Computed values

Q: What does DFT (LDA) give for gamma AlTi (uniaxial [001] strain of -1%)?
A: The volume is 15.3 Å^3/atom.

Q: What does EAM (force field) give for NiPt7 (Fm-3m) (uniaxial [111] strain of -1%)?
A: The total energy per atom referenced to zero strain is 1.178 meV/atom and the uniaxial stress (+ tensile, − compressive) is -2.612 GPa.

Task: estimate the MACE-MPA-0 (machine-learned potential) result for Hf4CrC2N3 (I4mm) (remark: not the ground state; without LO-TO splitting).
Answer: highest optical phonon frequency at Γ 709 cm⁻¹

Q: What does DFT-PBEsol give for GaSn3 (Pm-3m)?
A: The bulk elastic modulus is 55 GPa.

Task: estimate the DFT-PBEsol result for CrW2TiN4 (P3m1) (P3m1 atomic arrangement with 9% mixed pairs).
Answer: volume 9.4 Å^3/atom

Q: What does DFT (r2SCAN) give for SnCa3F2 (Cmcm) (at a pressure of 1 GPa)?
A: The calculated band-gap energy is 1.31 eV.

Q: What does DFT (LDA) give for Pt2Ge3 (P-3m1)?
A: The density of electronic states g(E) within roughly 0.2 eV on either side of the Fermi level is 0.470 states/eV per atom.

Q: What does r²SCAN+rVV10 give for WPbS2Se2 (P-3m1)?
A: The volume is 22.5 Å^3/atom.

Q: What does PET-OMAD-S (machine-learned potential) give for GaAuSc (P-6m2)?
A: The E_form is -0.79 eV per atom.

Q: What does DFT-PBEsol give for Ni4Zr2HfGe2Si2 (Immm)?
A: The density of electronic states g(E) within roughly 0.4 eV on either side of the Fermi level is 0.403 states/eV per atom, the G_VRH is 108.1 GPa, the Young's modulus (Voigt–Reuss–Hill average) is 269.8 GPa, the VRH Poisson's ratio is 0.248, the polycrystalline P-wave velocity is 6.173 km s⁻¹ and the speed of sound (shear waves, polycrystal) is 3.573 km s⁻¹.

Q: What does r²SCAN+rVV10 give for MgAlInGeO6 (R3)?
A: The effective mass of electrons is 0.31 mₑ.

Q: What does OFR2 give for NaCl-type NpN?
A: The density of electronic states g(E) within roughly 0.2 eV on either side of the Fermi level is 1.994 states/eV per atom, the Fermi velocity averaged over the Fermi surface is 1.573 10⁵ m/s, the electron spin polarization in an energy window around EF is 70.65 % and the highest spin moment of any atom is 2.762 μ_B.
As measured, NpN (Fm-3m) has an ordered moment of 1.4 μB (for Np).

Task: estimate the DFT (LDA) result for C10H8N2S (P-1) (at a pressure of 1.5 GPa).
Answer: direction-averaged hole mass mh (harmonic mean) 2.989 mₑ

Task: estimate the DFT-PBEsol result for V6NiBi2 (P-62m) (on the lattice of Ti6NiBi2).
Answer: bulk elastic modulus 55 GPa

Q: What does optPBE-vdW give for TiHf2S6 (P-31m)?
A: The C33 is 32.21 GPa, the C44 is 7.94 GPa and the VRH Poisson's ratio is 0.228.

Task: estimate the PET-OMat-S (machine-learned potential) result for Y2MnZrS6 (R3).
Answer: bulk elastic modulus 65 GPa

Task: estimate the PET-MAD-S 1.6 (machine-learned potential) result for GaCu2AuTe4 (Pmm2).
Answer: volume 27.3 Å^3/atom

Task: estimate the rSCAN result for PdPtGeSi (Pm).
Answer: density of electronic states g(E) within roughly 0.2 eV on either side of the Fermi level 0.247 states/eV per atom

Q: What does rev-vdW-DF2 give for montroydite (HgO) (Pnma) (-2.4% uniaxial strain along [010], other dimensions held) (remark: doubtful: two programs disagree under rev-vdW-DF2)?
A: The total energy per atom referenced to zero strain is 2.152 meV/atom.

Q: What does DFT (r2SCAN) give for Hf2C3 (Cmcm)?
A: The spectral reflectance at 589 nm is 47.34 %, the refractive index at 589 nm is 2.959, the optical extinction coefficient at a wavelength of 589 nm is 2.608, the refractive index at 193 nm is 1.922 and the optical extinction coefficient at a wavelength of 193 nm is 1.921.

Task: estimate the BEEF-vdW result for HgCsN3O6 (R3) (remark: doubtful).
Answer: direction-averaged hole mass mh (harmonic mean) 1.636 mₑ

Task: estimate the DFT (LDA) result for SnAu2Sb (P4/mmm) (uniaxial [110] strain of -1.6%).
Answer: calculated band-gap energy 0.00 eV

Q: What does r²SCAN+SOC give for ordered Cd0.5Hg0.5S (Pna2_1) (+0.75% isotropic strain within the (001) plane)?
A: The calculated band-gap energy is 0.70 eV.

Q: What does PET-OMat-S (machine-learned potential) give for CoNi (R-3m)?
A: The total-energy difference E − E_P4/mmm is 3.71 meV/atom.